DFT results

At the HLE17 level, Mn2FeInN (P4/mmm) shows a magnetic moment per atom of 1.7 μB per atom. According to DFT-r2SCAN, PtNi2Si (#119) (lattice fixed to that of PtNi2Ga) has a magnetic moment per atom of 0.0 μB per atom.